DFT results

amorphous indium zinc oxide with an atomic In:Zn ratio of 1:2, O atom (bonded to 4 Zn; 2.88 Å from the defect) at an O vacancy holding one H (charge -1; as H on metal; the missing O was bonded to 1 In and 3 Zn; nearest metals In at 1.9 Å, Zn at 1.9 Å, Zn at 2.3 Å, Zn at 2.4 Å and Zn at 3.6 Å)
functional: DFT-r2SCAN
remark: such values missed their lab check; a learned potential made the glass; it may ionize in a larger cell; metals trap two of the electrons, and in HSE06 such forms are almost never as stable as charge +1
electric quadrupole coupling constant C_Q of the O-17 nucleus: 1.91 MHz
quadrupolar asymmetry parameter η_Q: 0.77

m-Hf₀.₅Zr₀.₅O₂ (P21/c), coherent with the (111) plane of the polar phase at -2% biaxial strain, in its own most stable orientation, one SQS supercell (Hf₁₆Zr₁₆O₆₄)
functional: r2SCAN+rVV10
remark: the monoclinic phase is strongly distorted
average Born effective charge of Hf: 5.21 e
average Born effective charge of Zr: 5.28 e
average Born effective charge of O: -2.62 e